DFT results

- Y2Ta3Ge4 (yttrium tantalum germanide) [P21/c, monoclinic]: r2SCAN mean atoms-in-molecules (AIM) charge on Y 1.56 e, mean atoms-in-molecules (AIM) charge on Ta 0.76 e, mean atoms-in-molecules (AIM) charge on Ge -1.35 e
- LiTl(IO3)4 [P-1]: r2SCAN+rVV10 mean atoms-in-molecules (AIM) charge on Li 0.92 e, mean atoms-in-molecules (AIM) charge on Tl 1.76 e, mean atoms-in-molecules (AIM) charge on I 2.72 e, mean atoms-in-molecules (AIM) charge on O -1.13 e
- Ag2InTe3 (silver indium telluride) [Cc, monoclinic]: r2SCAN+rVV10 mean atoms-in-molecules (AIM) charge on Ag 0.13 e, mean atoms-in-molecules (AIM) charge on In 0.80 e, mean atoms-in-molecules (AIM) charge on Te -0.35 e
- YPb2 intermetallic [Cmcm, orthorhombic]: r2SCAN mean atoms-in-molecules (AIM) charge on Y 1.54 e, mean atoms-in-molecules (AIM) charge on Pb -0.77 e
- ScRhBi2 intermetallic [P4/nmm, tetragonal]: r2SCAN mean atoms-in-molecules (AIM) charge on Sc 1.55 e, mean atoms-in-molecules (AIM) charge on Rh -0.92 e, mean atoms-in-molecules (AIM) charge on Bi -0.31 e
- CuAsBr [R-3m, rhombohedral]: r2SCAN+rVV10 mean atoms-in-molecules (AIM) charge on Cu 0.49 e, mean atoms-in-molecules (AIM) charge on As 0.00 e, mean atoms-in-molecules (AIM) charge on Br -0.49 e
- C8H20AgBiI5N [P-1, triclinic]: r2SCAN+rVV10 mean atoms-in-molecules (AIM) charge on Ag 0.32 e, mean atoms-in-molecules (AIM) charge on Bi 1.19 e, mean atoms-in-molecules (AIM) charge on C 0.11 e, mean atoms-in-molecules (AIM) charge on N -0.99 e, mean atoms-in-molecules (AIM) charge on H 0.04 e, mean atoms-in-molecules (AIM) charge on I -0.45 e
- BaAg5Al2 intermetallic [Immm, orthorhombic]: r2SCAN mean atoms-in-molecules (AIM) charge on Ba 1.26 e, mean atoms-in-molecules (AIM) charge on Ag -0.66 e, mean atoms-in-molecules (AIM) charge on Al 1.02 e